[GGA-PBEsol] (100)-oriented Ir₃Zn₇ surface [C2/m], 13.3 Å film: surface energy = 1.9 J/m2
[WC] (110)-oriented MnAl₄ surface [I4/m], 8.8 Å film (remark: doubtful: it includes the strain energy of another functional's geometry): surface energy = 1.6 J/m2
[r2SCAN+D3(BJ)-ATM] (100)-oriented AlZrTaO₆ surface [P4₂nm], 4.7 Å film: surface energy = 1.4 J/m2
[BLYP] (101)-oriented Y₅Ag surface [P4/mmm], 13.6 Å film (remark: doubtful: it includes the strain energy of another functional's geometry): surface energy = 0.9 J/m2
[r2SCAN meta-GGA] (101)-oriented ScW surface [P4/nmm], 11.8 Å film: surface energy = 2.1 J/m2
[r2SCAN meta-GGA] Zn3SSe2 [Cc], (010) surface, 5.9 Å film: surface energy = 0.5 J/m2
[GGA-PBEsol] (100)-oriented YCuOSe surface [P4/nmm], 3.8 Å film: surface energy = 0.7 J/m2
[r2SCAN+D3(BJ)] Zn7Al [I4/mmm], (100) surface, 9.7 Å film: surface energy = 1.3 J/m2